DFT results

rev-vdW-DF2 run on SiH3CH3 adsorbed on Ru/Si-terminated CsCl-type RuSi(110) precovered with 6.2 CO per nm², 0.97 nm² cell (remark: this method missed its lab check on clean surfaces; it may split as it lands) finished: ΔE_ads (negative for stable adsorption) = -1.08 eV, change in adsorption energy relative to the clean surface (positive = weaker binding) = 0.57 eV